Computed values

We ran MACE-MPA-0 (machine-learned potential) on LaPd4In2 (space group I4/mmm) and found that its bulk modulus is 96 GPa.

We ran MACE-MPA-0 (machine-learned potential) on Ca<sub>2</sub>Ta<sub>2</sub>Ni<sub>11</sub>Pd (space group I4/mmm, tetragonal) and found that its bulk modulus is 131 GPa.